DFT results

| Compound | Space group | System | Theory | Remark | Density of states within about 0.4 eV of the Fermi level [states/eV per atom] |
|---|---|---|---|---|---|
| tantalum lead sulfide (TaPbS2) | P63/mmc | Nb on the Ta site, x_Nb = 25% | revPBE | doubtful: differences from other cells or methods may come from unequal k-meshes, smearings or other settings | 0.328 |